First-principles data

[optB88-vdW] 1T-TaSe2: lowest optical phonon at the zone centre (negative if imaginary) = 133.4 cm⁻¹
[GGA-PBE] hcp Cu (P63/mmc), +1.2% biaxial strain in the (11-20) plane: lowest optical phonon at the zone centre (negative if imaginary) = 102.8 cm⁻¹